Calculated properties

vdW-DF-cx run on WMoSi4 (P4/nmm) finished: density of states within about 0.4 eV of the Fermi level = 0.107 states/eV per atom
SOGGA run on Ni3PdZr3P4 (Pm), keeping the Zr3PdNi3As4 lattice finished: calculated band gap = 0.00 eV
MACE-MPA-0 (machine-learned potential) run on Y4PdNi2Zn (R-3m) (remark: without LO-TO splitting) finished: highest zone-center phonon = 143 cm-1
MACE-MPA-0 (machine-learned potential) run on Co4Cu3Pd (P-6m2) (remark: without LO-TO splitting) finished: highest zone-center phonon = 266 cm-1
r²SCAN+D3(BJ) run on OsHBr2Cl4 (C2/m), -1% biaxial strain parallel to (100) finished: largest spin moment on one atom = 1.997 μB, energy relative to the unstrained cell = 0.696 meV/atom, mean in-plane stress, positive in tension = -0.346 GPa
PBEsol run on Mn2WGe (P4/mmm) finished: density of states within about 0.2 eV of the Fermi level = 0.445 states/eV per atom, mean Fermi velocity = 3.445 10⁵ m/s
r2SCAN run on Mn3Ge (I4/mmm) finished: formation energy = -0.17 eV/atom
PET-OMat-S (machine-learned potential) run on Ru12Mo (Im-3), -0.75% biaxial strain parallel to (001) finished: volume = 14.3 Å³/atom
PET-OMat-S (machine-learned potential) run on Co6PtGe4 (P3m1) (remark: without LO-TO splitting) finished: highest zone-center phonon = 308 cm-1
LDA run on SnVS2Se2 (Pm), +3% biaxial strain parallel to (100) finished: magnetic moment = 0.08 μB/atom
LDA (VWN) run on SrCsP (P4/nmm) finished: electron effective mass = 0.23 m_e
HSE06 run on Sc6As4TeS (C2/m), uniaxial ε_[001] = +2%, ε_⊥ = 0 finished: density of states within about 0.4 eV of the Fermi level = 0.290 states/eV per atom